Computed values

[DFT (PBEsol)] Y2Sc2AlInN6 (No. 10) (remark: doubtful: the cell and its end members may not have kept one structure): energy of mixing from YScInN3 and YScAlN3 in the P2/m structure = 52.22 meV/atom